Simulation summary

Formula  Symmetry  Theory  Result
Zr7Co2Pd2  Imm2, #44  r2SCAN  Bader volume averaged over Zr sites 17.2 Å^3; Bader volume averaged over Co sites 21.9 Å^3; Bader volume averaged over Pd sites 25.4 Å^3
La5Ge3N  I4/mcm, #140  r2SCAN  elastic modulus c11 88.7 GPa; elastic modulus c12 7.7 GPa; elastic modulus c13 32.4 GPa; elastic modulus c33 95.3 GPa; elastic modulus c44 42.9 GPa; elastic modulus c66 25.0 GPa
AmGe(PO4)2  C2/m, #12  r2SCAN  minimum P–O interatomic distance 1.51 angstrom; minimum Ge–O interatomic distance 1.83 angstrom; minimum Am–O interatomic distance 2.63 angstrom
Zr2RhZn2In6  P4/mmm, #123  r2SCAN  incompressibility 98 GPa